{"compound": "PtCaGe2", "space_group": "Cmcm", "method": "DFT-r2SCAN", "R at λ = 450 nm [%]": 41, "R at λ = 550 nm [%]": 38, "R at λ = 633 nm [%]": 40, "R at λ = 650 nm [%]": 41}
{"compound": "Tl2Hg2ZrCl6", "space_group": "C2/m", "method": "r2SCAN+rVV10", "computed minimum direct band gap with spin-orbit coupling [eV]": 1.78}
{"compound": "PuY2Tl3S6", "space_group": "C2/m", "method": "r2SCAN+rVV10", "modulus of the Pu atomic spin moment with SO coupling [Bohr magnetons]": 4.52}
{"compound": "KLiVCl6", "space_group": "C2", "method": "r2SCAN+U+rVV10", "mean atomic volume [Å^3/atom]": 25.6}
{"compound": "RbMnThS3", "space_group": "Cmcm", "method": "r2SCAN+rVV10", "magnetisation μ0M [T]": 0.29, "electron spin polarisation at εF [%]": -100}
{"compound": "KMn3AlO8", "space_group": "Cm", "method": "r2SCAN+U", "max. atomic-sphere spin moment ms [Bohr magnetons]": 2.59}
{"compound": "AgTeS2", "space_group": "Pmn2_1", "method": "r2SCAN+rVV10", "shear modulus G [GPa]": 14.8, "elastic modulus [GPa]": 38.7, "Poisson's ratio σ": 0.31, "crystallographic density Dx [g/cm^3]": 5.19, "bulk modulus [GPa]": 31.4, "A^U": 2.7}
{"compound": "WAgCa2O6", "space_group": "P1", "method": "DFT-r2SCAN", "Bader volume averaged over Ag sites [Å³]": 15.8, "Bader volume averaged over Ca sites [Å³]": 12.1, "Bader volume averaged over W sites [Å³]": 8.8, "Bader volume averaged over O sites [Å³]": 13.8}
{"compound": "C18H16ClN2OP", "space_group": "P-1", "method": "r2SCAN+rVV10", "formation energy per atom [eV/atom]": -0.09}
{"compound": "Ta5W4Pt", "space_group": "P4/mmm", "method": "DFT-r2SCAN", "mean atomic volume [Å^3/atom]": 16.8}
{"compound": "cubic perovskite cesium calcium chloride", "space_group": "Pm-3m", "method": "r2SCAN+rVV10", "formation energy per atom [eV/atom]": -2.69}
{"compound": "potassium lanthanum sulfide", "space_group": "P6_3/mmc", "method": "r2SCAN+rVV10 shifted to the HSE06 gap", "refractive index for 589 nm light polarised normal to the c axis": 2.28, "refractive index nc at 589 nm": 2.15}